First-principles data

We ran HSE06 on TiN (ε<sub>biax</sub> = +1% in the (001) plane) and found that its density of electronic states g(E) within roughly 0.2 eV on either side of the Fermi level is 0.336 states/eV per atom and its average v<sub>F</sub> is 8.928 10⁵ m/s. When HfCo2Cu (P4/mmm) (on the lattice of HfRh2Cu) is calculated with r2SCAN+SOC, the density of electronic states g(E) within roughly 0.2 eV on either side of the Fermi level is 0.487 states/eV per atom, the maximum spin magnetic moment on a single atom is 0.889 Bohr magnetons and the max. abs. orbital moment on a single atom is 0.041 Bohr magnetons. We ran PBEsol on CuInSn (P2<sub>1</sub>/m) and found that its density of electronic states g(E) within roughly 0.2 eV on either side of the Fermi level is 0.308 states/eV per atom, its G<sub>VRH</sub> is 22.40 GPa, its E<sub>Hill</sub> is 60.24 GPa, its ħω_p (directional average) is 6.656 eV, its mean ρ<sub>0</sub> × λ over crystal directions is 12.43 10⁻¹⁶ Ω m² and its Poisson's ratio (Voigt–Reuss–Hill average) is 0.345. When AgInSb2 (Pmm2) is calculated with v2-sregTM, the density of electronic states g(E) within roughly 0.2 eV on either side of the Fermi level is 0.515 states/eV per atom and the average v<sub>F</sub> is 7.782 10⁵ m/s.